- orthorhombic calcium hafnium oxide in Imma: r2SCAN meta-GGA energy separation between the two highest valence bands 0.03 eV
- tetragonal TbBi2O4Br in P4/mmm: r2SCAN meta-GGA energy separation between the two highest valence bands 0.68 eV
- triclinic C15H10N2OS in P-1: r2SCAN+rVV10 energy separation between the two highest valence bands 0.34 eV
- tetragonal BaTb2PdO5 in P4/mbm: r2SCAN meta-GGA energy separation between the two highest valence bands 0.00 eV
- trigonal CaBi2O6 in P-31m: r2SCAN meta-GGA energy separation between the two highest valence bands 0.10 eV
- CuScS2 in C2/m: r2SCAN meta-GGA energy separation between the two highest valence bands 0.00 eV
- monoclinic C7H5FO3 in P21/c: r2SCAN+rVV10 energy separation between the two highest valence bands 0.00 eV
- monoclinic C3H5N5O3Zn in Cc: r2SCAN+rVV10 energy separation between the two highest valence bands 0.00 eV